dipalladium silicide (P-62m)
functional: DFT (LDA)
near-Fermi-level density of states (DOS, window half-width ≈ 0.2 eV): 0.199 states/eV per atom

ordered Ta0.25Nb0.75N (11-20) (P-6m2), 7.4 Å thick
functional: DFT-PBEsol
near-Fermi-level density of states (DOS, window half-width ≈ 0.2 eV): 0.492 states/eV per atom

AgGeLi2 (110) (Fm-3m), 4.4 Å thick
functional: DFT-PBEsol
near-Fermi-level density of states (DOS, window half-width ≈ 0.2 eV): 0.465 states/eV per atom

niobium(II) oxide, thin (110)-oriented layer, ~8 Å thick, outermost Nb replaced by Sb
functional: DFT-PBE
near-Fermi-level density of states (DOS, window half-width ≈ 0.2 eV): 0.523 states/eV per atom

ordered Hf0.5Ti1.5N (010) (Amm2), 3.5 Å thick
functional: DFT-PBE
near-Fermi-level density of states (DOS, window half-width ≈ 0.2 eV): 0.818 states/eV per atom

titanium (110) (Fm-3m), 8.6 Å thick
functional: PW91
near-Fermi-level density of states (DOS, window half-width ≈ 0.2 eV): 1.505 states/eV per atom

Au2Sr (11-20) (P6/mmm), 4.8 Å thick
functional: DFT-PBE
near-Fermi-level density of states (DOS, window half-width ≈ 0.2 eV): 0.268 states/eV per atom

CMoNNb (11-20) (P3m1), 5.9 Å thick
functional: DFT-PBE
near-Fermi-level density of states (DOS, window half-width ≈ 0.2 eV): 0.409 states/eV per atom